At the optB88-vdW//rev-vdW-DF2 level, the dissociation step *CCC → *C2 + *C on the (10-11) facet of Ru (remark: the same calculation in rev-vdW-DF2 missed its lab check) shows an activation barrier from the adsorbed reactant of 0.87 eV.